DFT results

According to PET-OMat-S (machine-learned potential), B2 WMo (Pm-3m) has an energy per atom referenced to the P21/m structure of -5.54 meV atom⁻¹.

At the PET-OMAD-S (machine-learned potential) level, NbW (R-3m) shows an energy per atom referenced to the P21/m structure of 456.7 meV atom⁻¹.